First-principles data

At the r2SCAN+rVV10 level, the band of the C-H stretch of CH bonded to two C and Hf (5 modes per cell) at the reacting site before the step O-Hf(C5H5)(NMe2)(OH)* + H2O → O-Hf(C5H5)(OH)2* + HNMe2 (earlier: HfCp(NMe2)3 binds at O-H and loses NMe2 as HNMe2, then H2O replaces the grafted group's NMe2 with OH, releasing HNMe2) on α-cristobalite SiO₂(101) surface with 4.9 single silanol groups per nm² (in-plane cell area of 1.6 nm²) (remark: such values missed their lab check in r2SCAN+rVV10) shows a harmonic wavenumber of the band's lowest mode of 3199 cm-1 and a harmonic wavenumber of the band's highest mode of 3229 cm-1.